Calculated properties

Compound & System & Functional & Remark & Solute binding energy relative to a substitutional site in bulk TaN, negative if bound [eV] \\
\hline
Cu on the Ta site at the (10-12) twin boundary in WC-type TaN & Ta substitutional site, 2.3 Å off the boundary plane, 1 solute/0.69 nm² & r²SCAN & not checked against measurements & -0.26 \\